First-principles data

Task: estimate the r2SCAN+rVV10//rev-vdW-DF2 result for CH₃CH* → CH₃* + CH* on Mo(110) (remark: not checked against measurements).
Answer: reaction energy with each species adsorbed separately -0.96 eV

Q: What does r2SCAN+rVV10//rev-vdW-DF2 give for SiF₂CH₃* → CH₃* + SiF₂* on W(110) (remark: not checked against measurements)?
A: The reaction energy with each species adsorbed separately is -0.33 eV.

Task: estimate the r2SCAN+rVV10 result for the reaction C2H3O2* → CH3* + CO2 at a full inhibitor layer of acetic acid (bound by AcOH → C2H3O2* + ½ H2; 7.6 per nm²) on bare (0001) face of ruthenium (supercell area of 1.57 nm²) (remark: this method missed its lab check on layers' densities and losses; other bonds change too; the gaseous product is hardly bound there).
Answer: reaction energy to the adsorbed products 2.89 eV

Task: estimate the HSE06-D3(BJ)//r2SCAN+rVV10 result for the reaction [C4H9S]* + HfCl4 → Cl* + [C4H9S]HfCl3 at a full inhibitor layer of butanethiol (bound by BuSH + OH* → C4H9S* + H2O; 5.2 per nm²), less one molecule per cell, on a-InGaZnO₄ with a surface OH coverage of 6.9 per nm² (supercell area of 1.16 nm²) (remark: not checked against measurements; one patch of a glass that a learned potential made; the slab has a lower form).
Answer: reaction energy including product desorption, relative to the separated reactants 0.64 eV

Q: What does RPBE//rev-vdW-DF2 give for the reaction Ni(Cp)* + H* → Ni* + CpH* on Ni-terminated δ-Ni2Si(100) (axes b < a < c) (remark: this method puts whole depositions too far uphill)?
A: The reaction energy with each species adsorbed separately is -0.15 eV.

Q: What does r2SCAN+rVV10 give for the reaction [C2H3O2]* + Ru(tmm)(CO)3 → [C2H3O2]Ru(tmm)(CO)2* + CO (Ru(tmm)(CO)3 = tricarbonyl(trimethylenemethane)ruthenium) at a full inhibitor layer of acetic acid (bound by AcOH + OH* → C2H3O2* + H2O; 3.8 per nm²), less one molecule per cell, on amorphous RuO₂ film on Ru(0001) bearing 3.8 OH/nm² (model of the native oxide on Ru) (supercell area of 1.57 nm²) (remark: not checked against measurements; one patch of a glass that a learned potential made; the reference layer relaxed to a lower form)?
A: The ΔE, separated reactants → adsorbed products is 0.72 eV and the reaction energy including product desorption, relative to the separated reactants is 1.00 eV.

Q: What does r2SCAN+rVV10 give for the reaction Hf-O + NH3 → Hf-NH2 + H-O of one molecule with one Hf-O bond in HfO₂ with an amorphous structure (for one 3.55 Å bond chosen for a low-energy transition state, attacked Hf bonded to 6 O, leaving O bonded to 3 Hf at 85°, 95° and 126° to that bond) (remark: this method missed its lab check on reaction energies; a learned potential made the glass; other bonds change too; the search is unsure in glasses with a metal; the attacked bond doesn't fully break; counted from a lower form of the glass)?
A: The net reaction energy E_rxn (reference: molecule in vacuum and empty glass matrix, negative values favorable) is 0.27 eV.

Task: estimate the RPBE//rev-vdW-DF2 result for the reaction TiI* → Ti* + I* on Si/Ti-terminated Ti5Si3(0001) (remark: this method puts whole depositions too far uphill; its magnetic state may differ from rev-vdW-DF2's; the program warned about an electronic state).
Answer: reaction energy with each species adsorbed separately -0.20 eV

Task: estimate the optB88-vdW//r2SCAN+rVV10 result for the reaction MoO2Cl2 → MoO2Cl* + Cl* at a full inhibitor layer of aniline (bound by aniline → C6H6N* + H*; 4.5 per nm²) on bare C54-TiSi2(001) (1.57 nm² cell) (remark: not checked against measurements; other bonds change too; the slab has a lower form).
Answer: ΔE, separated reactants → adsorbed products -0.79 eV

Q: What does RPBE//rev-vdW-DF2 give for SiO* → O* + Si* on Al/Ni-terminated NiAl(110) (remark: not checked against measurements)?
A: The reaction energy with each species adsorbed separately is 0.24 eV.

Task: estimate the rev-vdW-DF2 result for cyclo[C(CH₂CH₃)(O)CHCHCHCH]* → EtCp* + O* on Ir(111) (remark: not checked against measurements).
Answer: reaction energy with each species adsorbed separately -0.42 eV

Task: estimate the ωB97M-V//r2SCAN+rVV10 result for the reaction O-[C5H13O2Si]* + RuCp2 → O-Ru(C5H5)* + [C5H13O2Si]C5H5 (RuCp2 = bis(cyclopentadienyl)ruthenium) at a full inhibitor layer of trimethoxy(propyl)silane (bound by Si(nPr)(OMe)3 + H* → SiC5H13O2* + CH4O; 2.8 per nm²), less one molecule per cell, on a-SiO₂ with a surface OH coverage of 4.1 per nm² (supercell area of 1.45 nm²) (remark: not checked against measurements; one patch of a glass that a learned potential made; the slab has a lower form).
Answer: ΔE, separated reactants → adsorbed products 3.00 eV

Q: What does optB88-vdW//r2SCAN+rVV10 give for the reaction Ru(EtCp)* + H2 → RuH* + EtCpH on amorphous Ta₂O₅ surface with 4.7 OH groups per nm² after bis(ethylcyclopentadienyl)ruthenium reacts with O-H* to form O-Ru(EtCp)* and release ethylcyclopentadiene (supercell area of 1.27 nm²) (remark: not checked against measurements; one patch of a glass that a learned potential made; other bonds change too; the slab has a lower form)?
A: The ΔE, separated reactants → adsorbed products is 0.31 eV.

Task: estimate the rev-vdW-DF2 result for the reaction SiCH3* → CH3* + Si* on Si-terminated CoSi2(111) (remark: not checked against measurements).
Answer: reaction energy with each species adsorbed separately 0.38 eV

Task: estimate the r2SCAN+rVV10 result for the reaction CH3* + H* → CH4(g) (recombinative desorption) at two neighbouring top atoms (Ga-CH3 and Ga-H) on otherwise H-terminated GaN(0001) with one Sc atom substituted at the nearest equivalent top-layer site not bonded to the reaction site (θ(H) = 3/4, in-plane cell area 1.05 nm²) (remark: not checked against measurements; the surface rearranged as it relaxed).
Answer: overall reaction energy, products separated 3.17 eV, ΔE(ads. products), pre-desorption reaction energy 3.08 eV and energy of desorption of the gaseous product 0.08 eV

Q: What does RPBE//rev-vdW-DF2 give for the reaction SiHN(CH3)2* → SiN(CH3)2* + H* on Si-terminated ZrSi2(021) (axes c < a < b) (remark: not checked against measurements)?
A: The reaction energy with each species adsorbed separately is -0.68 eV.

Task: estimate the rev-vdW-DF2//r2SCAN+rVV10 result for the etch step CHF3(g) → CHF2 (on 1 Si) + F (on 1 Si) (CHF3 breaking its C-F bond) on clean Si(100)-p(2×2) with buckled dimers (cell area 1.18 nm²) (remark: not checked against measurements; its electronic state is in doubt).
Answer: reaction energy from the separated reactants to the product, at the best site found -2.45 eV

Q: What does ωB97M-V//r2SCAN+rVV10 give for the reaction B2H6 → B2H6* (in which its B-H bond parts) on amorphous Si₃N₄ with 4.3 NH₂ and 4.3 NH per 100 Å² of surface (supercell area of 1.16 nm²) (remark: not checked against measurements; its edge-sharing tetrahedra may be unusually reactive; one patch of a glass that a learned potential made; other bonds change too; the slab has a lower form)?
A: The ΔE, separated reactants → adsorbed products is -0.99 eV.

Q: What does optB88-vdW//rev-vdW-DF2 give for the reaction Co(tmeda)Cl2* → CoCl2* + tmeda* on Co/Si-terminated CoSi(100) (tmeda: tetramethylethylenediamine) (remark: this method puts whole depositions too far uphill)?
A: The reaction energy with each species adsorbed separately is -0.14 eV.

Task: estimate the rev-vdW-DF2//r2SCAN+rVV10 result for the reaction Ge (second layer) + Si (top layer) → Ge (top layer) + Si (second layer) (direct exchange between the top two layers; the two bonded atoms swap places directly, with no adatom or vacancy to help) on clean Si(001)-(2×1) under −3.0% biaxial strain (surface supercell of 2.22 nm²) (remark: not checked against measurements; a bare dimer is flat rather than buckled in some state).
Answer: ΔrE -0.41 eV

Task: estimate the optB88-vdW//rev-vdW-DF2 result for CHC* → CH* + C* on Ru/Si-terminated RuSi(110) (CsCl structure) (remark: not checked against measurements).
Answer: reaction energy with each species adsorbed separately 0.44 eV

Task: estimate the RPBE//r2SCAN+rVV10 result for the reaction H* + H* → H2(g) (recombinative desorption) at the two atoms of one dimer (Si-H and Si-H) on otherwise clean Si(001)-2×1, with one Sn atom in the nearest like top site that isn't bonded to the site (2.36 nm² cell) (remark: not checked against measurements).
Answer: overall reaction energy, products separated 1.62 eV, ΔE(ads. products), pre-desorption reaction energy 1.64 eV and energy of desorption of the gaseous product -0.02 eV

Task: estimate the optB88-vdW//rev-vdW-DF2 result for the dissociation of CH₃CHCH₂* into CH₃CHCH* and H* on N-terminated ε-TaN(101̄1) (remark: not checked against measurements).
Answer: reaction energy with each species adsorbed separately -0.50 eV

Task: estimate the optB88-vdW//rev-vdW-DF2 result for the reaction cyclo[CH2CH2CHCHCH]* → CpH* + H* on Si-terminated MnP-type RhSi(011) (axes b < a < c) (remark: not checked against measurements).
Answer: reaction energy with each species adsorbed separately -0.11 eV

Q: What does RPBE//rev-vdW-DF2 give for the reaction SiC* → C* + Si* on Si-terminated NiSi2(111) (remark: not checked against measurements)?
A: The reaction energy with each species adsorbed separately is 0.01 eV.

Q: What does RPBE//rev-vdW-DF2 give for the reaction SiHCl2* → SiCl2* + H* on Si-terminated tetragonal WSi2(112) (remark: not checked against measurements)?
A: The reaction energy with each species adsorbed separately is -0.14 eV.

Task: estimate the optB88-vdW//rev-vdW-DF2 result for the formation of Ir(CH₃CH(CH₂)CH₃)F₅* and Al(CH₃CH(CH₂)CH₃)2F* from IrF₅* and Al(CH₃CH(CH₂)CH₃)3F* on the Al/Ir-terminated IrAl(110) slab (remark: this method puts whole depositions too far uphill; a bond is so stretched that an adsorbate may be little more than its pieces).
Answer: reaction energy with each species adsorbed separately -0.55 eV

Task: estimate the PBE0-D3(BJ) on r2SCAN+rVV10 geometries result for the reaction Si-CH3 + HCl → Si-Cl + CH4 of one molecule with one Si-CH3 bond in methyl-terminated OSG (SiCOH) with Me/Si ≈ 0.33 (Si₃₀C₁₀O₅₅H₃₀ cell) (attack on Si bonded to 3 O and 1 C, cleaving one 1.84 Å bond to C that carries 3 H and 1 Si, at 111°, 111° and 111° to that bond, site chosen for low product energy) (remark: the same calculation in r2SCAN+rVV10 missed its lab check on reaction energies; the glass is a bond-switching model).
Answer: ΔEr (free gas + empty glass → reacted glass + free gaseous byproduct, < 0 if favorable) -0.98 eV

Task: estimate the r2SCAN+rVV10 result for the reaction HfCl4 → HfCl3* + Cl* at a full inhibitor layer of butanethiol (bound by BuSH → C4H9S* + H*; 4.4 per nm²) on bare NiSi(010) slab cut from the Pnma cell with b as its shortest edge (supercell area of 1.13 nm²) (remark: not checked against measurements; other bonds change too; the slab has a lower form).
Answer: ΔE, separated reactants → adsorbed products 0.19 eV

Task: estimate the r2SCAN+rVV10//rev-vdW-DF2 result for the reaction acac* + O* → CH3C(O)CHC(CH2)O* + OH* on Cu(111) (acac: acetylacetonate) (remark: not checked against measurements).
Answer: reaction energy with each species adsorbed separately -0.32 eV

Task: estimate the optB88-vdW//rev-vdW-DF2 result for the elementary step Rh(PF₃)₂* → Rh(PF₃)* + PF₃* on RhAl(110) with mixed Al/Rh termination (remark: this method puts whole depositions too far uphill).
Answer: reaction energy with each species adsorbed separately 0.08 eV

Task: estimate the rev-vdW-DF2//r2SCAN+rVV10 result for the reaction Ru(dmbd)(CO)3 → Ru(CO)3* + dmbd* (Ru(dmbd)(CO)3 = tricarbonyl(2,3-dimethylbutadiene)ruthenium) on pristine (100) surface of TiN (supercell area of 1.16 nm²) (remark: not checked against measurements).
Answer: ΔE, separated reactants → adsorbed products -2.17 eV